Simulation summary

Cd1 O2 S12 Si4 Sr4 Zn1 (P-4), under uniaxial strain of +1% in the [100] direction | hybrid DFT (HSE06) | c: 6.201 angstrom | crystal density: 3.150 g/cc | nearest-neighbor distance averaged over all atoms: 2.180 angstrom | shortest Si–neighbor distance in the first coordination shell: 1.672 angstrom | largest Si–ligand distance in the first coordination shell: 1.673 angstrom | average transverse strain: -0.276 %
Al2 S3 Te2 (C2/m) | HSE06+D3 (remark: doubtful: two programs disagree under rev-vdW-DF2) | c: 9.115 angstrom
In6 O12 W1 (R-3), (11-20) in-plane biaxial strain of +1.5% | hybrid DFT (HSE06) | c: 9.083 angstrom | crystal density: 7.447 g/cc | nearest-neighbor distance averaged over all atoms: 2.020 angstrom | shortest In–neighbor distance in the first coordination shell: 2.057 angstrom | largest In–ligand distance in the first coordination shell: 2.326 angstrom | (11-20) out-of-plane strain: -1.509 % [measured: unstrained In6 O12 W1 (rhombohedral, R-3): a = 9.48, c = 8.941 Å (powder, X-ray diffraction)]
Ge3 Ru2 (R-3c), (10-10) in-plane biaxial strain of -0.5% | hybrid DFT (HSE06) | c: 18.69 angstrom | crystal density: 8.387 g/cc | nearest-neighbor distance averaged over all atoms: 2.390 angstrom | shortest Ge–neighbor distance in the first coordination shell: 2.389 angstrom | largest Ge–ligand distance in the first coordination shell: 2.504 angstrom | (10-10) out-of-plane strain: 0.462 % [measured: unstrained Ge3 Ru2 (orthorhombic Ge3 Ru2 type, Pbcn): density 9.23 g/cm³ (X-ray density)]
As7 In8 Sb1 (R3), under uniaxial strain of -1.5% in the [11-20] direction | DFT-PBEsol | c: 12.99 angstrom | crystal density: 6.221 g/cc | nearest-neighbor distance averaged over all atoms: 2.641 angstrom | shortest In–neighbor distance in the first coordination shell: 2.626 angstrom | largest In–ligand distance in the first coordination shell: 2.837 angstrom | average transverse strain: 0.428 %
laitakarite (Bi4Se3) (R-3m), -1% biaxial strain in the (10-10) plane | r2SCAN+D3(BJ) | c: 40.38 angstrom | crystal density: 8.408 g/cc | nearest-neighbor distance averaged over all atoms: 2.939 angstrom | shortest Bi–neighbor distance in the first coordination shell: 2.876 angstrom | largest Bi–ligand distance in the first coordination shell: 3.082 angstrom | (10-10) out-of-plane strain: 0.795 % [measured: unstrained Bi4Se3 (R-3m): a = 4.27, c = 39.9 Å (single crystal)]
stannite copper cadmium tin sulfide, under uniaxial strain of -0.5% in the [100] direction | hybrid DFT (HSE06) | c: 10.93 angstrom | crystal density: 4.696 g/cc | nearest-neighbor distance averaged over all atoms: 2.376 angstrom | shortest Cu–neighbor distance in the first coordination shell: 2.341 angstrom | largest Cu–ligand distance in the first coordination shell: 2.342 angstrom | average transverse strain: 0.196 % [measured: unstrained Cu2CdSnS4 (I-42m): a = 5.586, c = 10.83 Å (298 K); unstrained Cu2CdSnS4 (tetragonal, I-42m): density 4.75 g/cm³]
InBi (P4/nmm), +1.5% biaxial strain in the (100) plane | DFT-PBEsol | c: 4.984 angstrom | crystal density: 9.041 g/cc | nearest-neighbor distance averaged over all atoms: 3.110 angstrom | shortest In–neighbor distance in the first coordination shell: 3.110 angstrom | largest In–ligand distance in the first coordination shell: 3.954 angstrom | (100) out-of-plane strain: -1.446 % [measured: unstrained InBi (P4/nmm): a = 5.015, c = 4.781 Å]